DFT results

Task: estimate the r2SCAN+rVV10 result for Tl5PS4F2 in Amm2, #38.
Answer: ΔH_f -0.9 eV/atom

Q: What does r²SCAN give for La2RhAgZn in P21/m?
A: The ΔH_f is -0.5 eV/atom.

Q: What does r²SCAN give for KNi2In9 in P6/mmm, #191?
A: The ΔH_f is -0.2 eV/atom.

Task: estimate the r2SCAN+U result for CuCm2(SO4)2(TeO3)2 in P-1, #2.
Answer: ΔH_f -2.0 eV/atom

Q: What does r2SCAN+U give for NiFe3Sn2(PO4)6 in R3, #146?
A: The ΔH_f is -2.1 eV/atom.

Q: What does r2SCAN+rVV10 give for K2Sb2Te3Se in P1, #1?
A: The ΔH_f is -0.6 eV/atom.

Q: What does r²SCAN give for Mg2RhPd in P4/mmm, #123?
A: The ΔH_f is -0.6 eV/atom.

Q: What does r²SCAN give for Pa2N2Po in I4/mmm, #139?
A: The ΔH_f is -1.7 eV/atom.